First-principles data

formula	symmetry	theory	result
K5O	Pmmn	r2SCAN meta-GGA	ratio of the second-greatest to the greatest of the three principal plasma energies 0.83; share of sunlight that a flat surface absorbs 38 %; transmittance of daylight through a film 10 nm thick 91 %; plasmonic quality −ε1/ε2 at 633 nm 2.22; reflectance at 633 nm 66 %; contrast of the reflectance between polarisations at 633 nm 8 points
SnGeSbP	P4mm	r2SCAN meta-GGA	ratio of the second-greatest to the greatest of the three principal plasma energies 1; share of sunlight that a flat surface absorbs 32 %; plasmonic quality −ε1/ε2 at 1064 nm 0.82; reflectance at 1064 nm 70 %; contrast of the reflectance between polarisations at 1064 nm 40 points
ScTaNb4S18	Pm	r2SCAN meta-GGA	ratio of the second-greatest to the greatest of the three principal plasma energies 0.17; share of sunlight that a flat surface absorbs 65 %; transmittance of daylight through a film 10 nm thick 56 %; plasmonic quality −ε1/ε2 at 633 nm 0.00; reflectance at 633 nm 33 %; contrast of the reflectance between polarisations at 633 nm 19 points
Cu11CoIn4S16	P-4m2	r2SCAN+rVV10	ratio of the second-greatest to the greatest of the three principal plasma energies 1; share of sunlight that a flat surface absorbs 64 %; transmittance of daylight through a film 200 nm thick 4 %; plasmonic quality −ε1/ε2 at 555 nm 0.00; reflectance at 555 nm 13 %; contrast of the reflectance between polarisations at 555 nm 2 points